DFT results

Calculations on GeBN2Cl (P3) with r2SCAN+rVV10 yield an enthalpy of formation of -0.90 eV atom⁻¹.
With PBEsol, we obtain for the (210) surface plane of Re3Al (Pm-3n, cubic) an electron work function of 4.74 eV.
Calculations on Li2SrCr2Se5 (P6_3/mmc, hexagonal) with r2SCAN yield an enthalpy of formation of -1.18 eV atom⁻¹.
With r2SCAN, we obtain for ScTi4Mn2 (I4/mmm, tetragonal) a volume of 17.5 Å³/atom.
With derived from DFT (r2SCAN), we obtain for RbLi(NO3)2 (R-3, rhombohedral) a r2SCAN mean-field band gap underlying one-shot GW of 3.17 eV.
With r2SCAN, we obtain for InGe2 (C2/m, monoclinic) a volume of 25.4 Å³/atom.
With r2SCAN, we obtain for LaVMn2 (P2/c) a crystal density of 6.08 g/cm3, a formation energy with respect to competing phases of 32 meV per atom, a cohesive energy Ec of 3.85 eV atom⁻¹ and a density of states at the Fermi level of 0.51 per eV per atom.
With r2SCAN, we obtain for W4Zn3 (P21/m) a volume of 15.2 Å³/atom.
Calculations on Sr3WTe5 (Pm, monoclinic) with r2SCAN yield a crystal density of 5.80 g/cm3, a formation energy with respect to competing phases of 34 meV per atom, a cohesive energy Ec of 4.11 eV atom⁻¹ and a density of states at the Fermi level of 0.07 per eV per atom.
With r2SCAN, we obtain for Ga2SiO5 (Cc, monoclinic) (ISPIN = 1) a volume of 10.4 Å³/atom.
Calculations on Y3N (I4/mmm, tetragonal) with r2SCAN yield an enthalpy of formation of -0.93 eV atom⁻¹.
Calculations on LBO (LiB3O5) (Pna21) with r2SCAN yield an enthalpy of formation of -2.59 eV atom⁻¹. In experiments on it, the formation enthalpy is -2335.9 kJ/mol (orthorhombic, 298 K).